MoBa2O5 in Pna21 was studied in r2SCAN, where its coefficient of thermal expansion (CTE) in the a direction at 300 K equals 25.0 ×10⁻⁶ K⁻¹, its b-axis CTE at 300 K equals 5.0 ×10⁻⁶ K⁻¹ and its αc(300 K) equals 16.5 ×10⁻⁶ K⁻¹.